crystal  space group  case  experiment  functional  result
rhombohedral BiFeO3  R3c  +2.25% biaxial strain in the (0001) plane  unstrained BiFeO3 (R3c): ordered moment 3.75 μB (for Fe)  TPSS  hole mass (harmonic mean over directions) 3.651 m_e; largest spin moment on one atom 3.768 μB
NaCl-type GaN  -  -  GaN (wurtzite, P63mc): static permittivity 9  DFT (LDA)  static dielectric constant 50.3
Y5N3P2  R-3m  -  -  LAK  density of states within about 0.2 eV of the Fermi level 0.105 states/eV per atom
HgZn5STe5  Cm, #8  -  -  GLLB-SC  calculated smallest direct gap 1.111 eV